monoclinic ordered MgTe0.5Se0.5 in Cm, (11-3) surface plane, Mg2TeSe-terminated, with Mg2TeSe beneath, from the bulk band edges | r2SCAN+rVV10 | electron affinity (EA): 3.28 eV